Y8Cu7MgO20 in P1 by r2SCAN -> shortest Cu–O distance 1.92 angstrom, shortest Mg–O distance 1.98 angstrom, shortest Y–O distance 2.20 angstrom
HgC4N2H4Cl2 in C2/m, no. 12 by r2SCAN+rVV10 -> shortest C–H distance 1.08 angstrom, shortest C–N distance 1.33 angstrom, shortest Hg–N distance 2.41 angstrom, shortest Hg–Cl distance 2.68 angstrom
Pt2Sr3Si2 in Immm, no. 71 by r2SCAN -> shortest Pt–Si distance 2.37 angstrom, shortest Sr–Si distance 3.22 angstrom, shortest Sr–Pt distance 3.33 angstrom
Rh4MgLa in F-43m, no. 216 by r2SCAN -> shortest Rh–Rh distance 2.64 angstrom, shortest La–Rh distance 3.11 angstrom, shortest Mg–Rh distance 3.11 angstrom